Calculated properties

Hf4BN3 (Pm-3m) by r2SCAN → cell volume per atom 12.1 A^3/atom
CuHgSeI (Pna21) by r2SCAN+rVV10 → cell volume per atom 27.6 A^3/atom
Ga3O3(AsO4) (R3m) by r2SCAN → cell volume per atom 11.6 A^3/atom
CuSb (P63/mmc) by r2SCAN+rVV10 → cell volume per atom 19.0 A^3/atom
double perovskite Ba2YbNbO6 by r2SCAN → cell volume per atom 14.8 A^3/atom
MgZr2 (R-3m) by rev-vdW-DF2 → cell volume per atom 23.0 A^3/atom
Y2ZnO2 (I4/mmm) by r2SCAN → cell volume per atom 18.1 A^3/atom
MgBe2Se3 (Cmc21) by r2SCAN → cell volume per atom 19.9 A^3/atom